First-principles data

Within PET-OMAD-S (machine-learned potential), wurtzite GaAs (P63mc) (+2.4% uniaxial strain along [11-20]) is found to have a lowest optical phonon at the zone centre (negative if imaginary) of 52.89 cm⁻¹.

Within PBEsol, Sn₂Ag₃Au₃ (#25) (at 5 GPa) is found to have a volume of 18.0 Å³ per atom.

ordered CdSe₀.₅Te₀.₅ (#3) was studied in SevenNet-l3i5 (machine-learned potential), where its volume equals 29.3 Å³ per atom.

Within PET-OMat-S (machine-learned potential), Ca₂BaSb₂ (#164) is found to have a volume of 39.6 Å³ per atom.

AlLaS₃ (#119) was studied in PBE+D3(BJ), where its volume equals 25.5 Å³ per atom.

Within PBE, NbTaAl₂Ba₄O₁₂ (#139) is found to have a bulk modulus of 154 GPa.

Ta₂EuO₆ (#123) was studied in PBE, where its net magnetic moment equals 0.76 μB per atom.

Within revPBE, ordered Hf₀.₇₅Zr₀.₂₅N (#221) is found to have a computed band gap of 0.00 eV.